When NiRu$_2$Pt$_8$ [C2/m] is calculated with r²SCAN, the mean Bader charge (Ni) is 0.54 e, the mean Bader charge (Ru) is 0.46 e and the mean Bader charge (Pt) is -0.18 e.
When Hg$_3$VO$_2$F$_6$ [C2/m] is calculated with r2SCAN+U+rVV10, the mean Bader charge (Hg) is 1.18 e, the mean Bader charge (V) is 2.44 e, the mean Bader charge (O) is -0.91 e and the mean Bader charge (F) is -0.69 e.
We ran r²SCAN on Ca$_3$Ru$_4$Ge$_4$ [I-43m] and found that its mean Bader charge (Ca) is 1.41 e, its mean Bader charge (Ru) is -0.69 e and its mean Bader charge (Ge) is -0.37 e.
When La$_2$Ag$_2$Ga [C2/m] is calculated with r²SCAN, the mean Bader charge (La) is 1.35 e, the mean Bader charge (Ag) is -1.02 e and the mean Bader charge (Ga) is -0.67 e.
When Sc(Se$_2$O$_6$)(SeO$_3$) [Cc] is calculated with r²SCAN, the mean Bader charge (Sc) is 2.21 e, the mean Bader charge (Se) is 2.51 e and the mean Bader charge (O) is -1.08 e.
We ran r²SCAN on KCuFeS$_2$ [I-4m2] and found that its mean Bader charge (K) is 0.83 e, its mean Bader charge (Cu) is 0.44 e, its mean Bader charge (Fe) is 0.94 e and its mean Bader charge (S) is -1.11 e.
We ran r2SCAN+rVV10 on Sn$_4$GeSe$_6$ [Cc] and found that its mean Bader charge (Sn) is 0.90 e, its mean Bader charge (Ge) is 1.01 e and its mean Bader charge (Se) is -0.77 e.
We ran r²SCAN on Na$_{10}$O$_3$Cl$_4$ [I4/mmm] and found that its mean Bader charge (Na) is 0.85 e, its mean Bader charge (O) is -1.61 e and its mean Bader charge (Cl) is -0.93 e.